Within PBEsol, rocksalt MgO with 2 Mg replaced by Be in a supercell of 16 formula units (one quasi-random cell, (001) film clamped to the lattice of TiN, space group P1, pseudocubic axes a ≤ b) (remark: not checked against measurements) is found to have a lattice constant a of 4.199 Å, a lattice constant b of 4.213 Å, a lattice constant c of 4.175 Å, a volume per formula unit of 18.47 Å³ and a largest deviation of a cell angle from 90° of 0.6 degrees.

polar orthorhombic (Pca21) Hf0.75Zr0.25O2 (stress-free, one quasi-random Hf24Zr8O64 cell) was studied in r2SCAN+rVV10, where its lattice constant a equals 5.241 Å, its lattice constant b equals 5.029 Å and its lattice constant c equals 5.053 Å.

Within r2SCAN, cubic rocksalt (B1) GaN with 50% scandium substitution on the cation sublattice (zero external stress, random alloy modelled by one Ga$_{24}$Sc$_{24}$N$_{48}$ SQS) is found to have a lattice constant a of 4.372 Å.

Within PBEsol, calcium- and silicon-codoped wurtzite GaN, with 16.7% and 16.7% of cation sites occupied, respectively ((0001) film, ε$_{xx}$ = ε$_{yy}$ = -2%, single SQS cell (Ga$_{32}$Ca$_{8}$Si$_{8}$N$_{48}$)) (remark: not checked against measurements) is found to have a lattice constant a of 3.173 Å and a lattice constant c of 5.284 Å.

Within PBEsol, Pca2₁ HfO$_{2}$ with 6.25% Ca on cation sites, compensated by vacancies on 3.12% of O sites ((111) film, ε$_{xx}$ = ε$_{yy}$ = 0%, single SQS cell (Hf$_{30}$Ca$_{2}$O$_{62}$)) (remark: not checked against measurements) is found to have a lattice constant a of 5.234 Å, a lattice constant b of 5.023 Å and a lattice constant c of 5.087 Å.

Within LDA, rutile TiO2 with 1 La for Ti and 1 Cl for O in 8 formula units (lowest arrangement found, stress-free, space group Imm2, the ideal rutile cell's axes a ≤ b) (remark: not checked against measurements) is found to have a lattice constant a of 4.840 Å, a lattice constant b of 4.840 Å, a lattice constant c of 3.021 Å, a volume per formula unit of 35.08 Å³ and a largest deviation of a cell angle from 90° of 7.5 degrees.

Pca2₁ HfO$_{2}$ with 3.12% Mg on cation sites, compensated by vacancies on 1.56% of O sites ((001) film, ε$_{xx}$ = ε$_{yy}$ = -1%, single SQS cell (Hf$_{31}$MgO$_{63}$)) was studied in r2SCAN (remark: not checked against measurements), where its lattice constant a equals 5.187 Å, its lattice constant b equals 4.977 Å and its lattice constant c equals 5.101 Å.

Within HSE06, strontium- and hafnium-codoped wurtzite GaN, with 4.17% and 4.17% of cation sites occupied, respectively (zero external stress, random alloy modelled by one Ga$_{44}$Sr$_{2}$Hf$_{2}$N$_{48}$ SQS) (remark: not checked against measurements) is found to have a lattice constant a of 3.235 Å and a lattice constant c of 5.221 Å.